Calculated properties

| crystal | space group | theory | result | measured |
|---|---|---|---|---|
| As2 Mo1 Si1 | #122 | r²SCAN | calculated density 5.12 g cm⁻³; energy relative to competing phases 581 meV atom⁻¹; electronic density of states at the Fermi level N(E_F) 0.34 per eV per atom | - |
| Be1 V2 | #139 | PBE | calculated density 5.20 g cm⁻³; energy relative to competing phases 135 meV atom⁻¹; energy of cohesion 4.81 eV atom⁻¹; electronic density of states at the Fermi level N(E_F) 0.93 per eV per atom | - |
| Mg3Si2O5(OH)4 | P63cm | r2SCAN+rVV10 | calculated density 2.62 g cm⁻³; energy relative to competing phases -6 meV atom⁻¹; energy of cohesion 5.24 eV atom⁻¹ | density = 2560 kg/m³, or 2.56 g/cm³ (antigorite) |
| Cu1 O2 Y2 | #139 | r²SCAN | calculated density 5.15 g cm⁻³; energy relative to competing phases 166 meV atom⁻¹; energy of cohesion 6.06 eV atom⁻¹; electronic density of states at the Fermi level N(E_F) 0.19 per eV per atom | - |
| O3 W1 | #6 | r2SCAN+U | calculated density 6.90 g cm⁻³; energy relative to competing phases 10 meV atom⁻¹ | O3 W1 (monoclinic, P21/c): density = 7.2 g/cm³ |
| Al1 F4 Li1 | #65 | r2SCAN+rVV10 | calculated density 3.19 g cm⁻³; energy relative to competing phases 26 meV atom⁻¹; energy of cohesion 5.14 eV atom⁻¹ | - |
| SrAlHO2 | Pmma | r²SCAN | calculated density 4.54 g cm⁻³; energy of cohesion 5.18 eV atom⁻¹ | - |
| Bi3SICl2 | C2/m | r2SCAN+rVV10 | calculated density 6.20 g cm⁻³; energy relative to competing phases 48 meV atom⁻¹; energy of cohesion 2.75 eV atom⁻¹ | - |
| AgIn4 | P4/mcc | r2SCAN+rVV10 | calculated density 7.82 g cm⁻³; energy relative to competing phases 30 meV atom⁻¹; energy of cohesion 2.75 eV atom⁻¹; electronic density of states at the Fermi level N(E_F) 0.41 per eV per atom | - |
| Hf1 Ni1 Sb1 | #216 | r²SCAN | calculated density 10.64 g cm⁻³; energy of cohesion 5.09 eV atom⁻¹; electronic density of states at the Fermi level N(E_F) 0.488 per eV per atom | - |
| Ag1 Ba1 Co1 F6 | #1 | r2SCAN+U | calculated density 5.61 g cm⁻³ | - |
| Ge2 Li2 O5 | #37 | r²SCAN | calculated density 3.52 g cm⁻³; energy relative to competing phases 26 meV atom⁻¹; energy of cohesion 4.79 eV atom⁻¹ | - |
| Hg2GeSe4 | I-4 | r2SCAN+rVV10 | calculated density 7.09 g cm⁻³; energy relative to competing phases -13 meV atom⁻¹; energy of cohesion 2.62 eV atom⁻¹ | density = 7.179 g/cm³ (tetragonal, low-temperature modification, calculated from X-ray cell) |
| Cl4 Cs2 Sr1 | #139 | r2SCAN+rVV10 | calculated density 3.74 g cm⁻³; energy relative to competing phases 134 meV atom⁻¹; energy of cohesion 3.72 eV atom⁻¹ | - |
| ScP | P-6m2 | r²SCAN | calculated density 3.22 g cm⁻³; energy of cohesion 5.06 eV atom⁻¹; electronic density of states at the Fermi level N(E_F) 0.073 per eV per atom | ScP (Fm-3m): density = 3.28 g/cm³ (X-ray), cohesive energy = 1062 kJ/mol (heats of formation) |
| orthorhombic BaI2 | - | r2SCAN+rVV10 | calculated density 5.19 g cm⁻³; energy relative to competing phases -304 meV atom⁻¹; energy of cohesion 3.81 eV atom⁻¹ | density = 5.15 g/cm³ (printed as specific gravity), cohesive energy = 244.8 kcal/mol, or 3.539 eV per atom (298 K) |